SCAN+rVV10 predicts that AuK₃Rb₂O₂Te [No. 25] has a calculated bandgap energy of 1.37 eV.
PBEsol predicts that SnSi₃ (tin silicide) [No. 63] ((001) in-plane biaxial strain of -3%) has an average volume per atom of 22.4 Å³ per atom.